Calculated properties

Task: estimate the binary-encounter-Bethe (BEB) theory on G0W0 levels//ωB97X-D3(BJ) result for gaseous CuO2 (name: copper dioxide) (remark: not checked against measurements; a ground state's spin is unsure).
Answer: σ_max (total electron-impact ionization) 6.40 Å² and peak position of the electron-impact ionization cross section 114 eV